Calculated properties

wurtzite AlN in P6_3mc, substitutional Pd impurity at the Al site (PdAl), charge +2, spin 1/2, about Cs symmetry, nucleus: Pd with 4 N at 1.96 to 2.00 Å, part of the defect and with the most spin by HSE → N↑ − N↓ in the atom's Voronoi cell 0.333 electrons, spin-up minus spin-down s occupation in the atom's PAW sphere -0.002 electrons, site-projected net spin of p character (PAW sphere) 0.030 electrons, d-orbital spin population in the atom's PAW sphere 0.273 electrons, atomic f spin population ρf (PAW sphere) 0.001 electrons
rutile TiO2 in P42/mnm, Os on Ti's site, charge -1, spin 1/2, about C2h symmetry, nucleus: Ti with 6 O at 1.87 to 2.05 Å, 2.84 Å from the atom with the most spin, mean of 2 alike by HSE → N↑ − N↓ in the atom's Voronoi cell -0.008 electrons, d-orbital spin population in the atom's PAW sphere -0.008 electrons
4H-SiC in P6_3mc, substitutional Au impurity at the Si site (AuSi), 4H polytype, charge -2, spin 1/2, on the hexagonal site of Si, about Cs symmetry, nucleus: Si with 4 C at 1.82 to 1.90 Å, 3.1 Å from the atom with the most spin, mean of 4 alike by DD-PBE0 on HSE06 geometries → N↑ − N↓ in the atom's Voronoi cell 0.003 electrons
baddeleyite-type HfO2, Sc–Zr complex (ScHf–ZrHf), charge 0, spin 1/2, about C1 symmetry, nucleus: Hf with 7 O at 2.04 to 2.23 Å, 2.23 Å from the atom with the most spin by HSE → N↑ − N↓ in the atom's Voronoi cell -0.011 electrons, site-projected net spin of p character (PAW sphere) -0.001 electrons, d-orbital spin population in the atom's PAW sphere -0.011 electrons
cassiterite (SnO2), substitutional C impurity at the O site (CO), charge +3, spin 1/2, about C1 symmetry, nucleus: Sn with 6 O at 1.98 to 2.29 Å, 3.16 Å from the atom with the most spin by DD-PBE0 on HSE06 geometries (remark: this charge is never the stable one; a lower, rearranged state exists) → N↑ − N↓ in the atom's Voronoi cell 0.004 electrons
β-Si3N4 in P63/m, O on N's site next to Si on N's site, charge -1, spin 1/2, on the N site with 3 Si at a mean 1.74 Å and the N site with 3 Si at a mean 1.74 Å, about C1 symmetry, nucleus: Si with 3 Si at 2.17 to 2.19 Å, part of the defect, 2.54 Å from the atom with the most spin by PBEsol on HSE06 geometries → N↑ − N↓ in the atom's Voronoi cell 0.114 electrons
corundum (Al2O3), substitutional Co impurity at the Al site (CoAl), charge +1, spin 1/2, about C3 symmetry, nucleus: Co with 6 O at 1.86 to 1.90 Å, part of the defect and with the most spin by HSE → N↑ − N↓ in the atom's Voronoi cell 1.085 electrons, spin-up minus spin-down s occupation in the atom's PAW sphere 0.007 electrons, site-projected net spin of p character (PAW sphere) 0.018 electrons, d-orbital spin population in the atom's PAW sphere 1.056 electrons
α-quartz SiO2 in P3_221, substitutional Os impurity at the Si site (OsSi), charge +2, spin 1, about C2 symmetry, nucleus: Os with 4 O at 1.77 to 1.78 Å, part of the defect and with the most spin by r2SCAN on HSE06 geometries (remark: the ground state is unsure) → N↑ − N↓ in the atom's Voronoi cell 1.068 electrons
baddeleyite (ZrO2), F–Nb complex (FO–NbZr), charge +1, spin 1/2, on the O site with 3 Zr at a mean 2.09 Å, about C1 symmetry, nucleus: Nb with 6 O at 1.99 to 2.22 Å and 1 F at 2.23 Å, part of the defect and with the most spin by DD-PBE0 on HSE06 geometries → N↑ − N↓ in the atom's Voronoi cell 0.778 electrons
diamond-cubic Ge in Fd-3m, Bi–vacancy complex (BiGe–VGe), at the measured lattice, charge 0, spin 1/2, about Cs symmetry, nucleus: Ge with 4 Ge at 2.45 to 2.48 Å, 2.48 Å from the atom with the most spin, mean of 2 alike by DD-PBE0 on HSE06 geometries (remark: probably depends on the cell's size; sensitive to the k-mesh) → N↑ − N↓ in the atom's Voronoi cell 0.040 electrons
zinc-blende GaP in F-43m, Ga-on-P antisite defect (GaP), charge -1, spin 1/2, about Cs symmetry, nucleus: Ga with 4 P at 2.36 Å, 6.01 Å from the atom with the most spin, mean of 2 alike by HSE → N↑ − N↓ in the atom's Voronoi cell 0.017 electrons, spin-up minus spin-down s occupation in the atom's PAW sphere 0.003 electrons, site-projected net spin of p character (PAW sphere) 0.011 electrons, d-orbital spin population in the atom's PAW sphere 0.004 electrons
cubic Y2O3 in Ia-3, substitutional Zn impurity at the Y site (ZnY), charge +1, spin 1, on the Y site with 6 O at a mean 2.28 Å, about C2 symmetry, nucleus: Y with 6 O at 2.21 to 2.34 Å, 2.34 Å from the atom with the most spin, mean of 2 alike by HSE (remark: a lower, rearranged state exists) → N↑ − N↓ in the atom's Voronoi cell -0.007 electrons, spin-up minus spin-down s occupation in the atom's PAW sphere -0.001 electrons, site-projected net spin of p character (PAW sphere) -0.004 electrons, d-orbital spin population in the atom's PAW sphere -0.008 electrons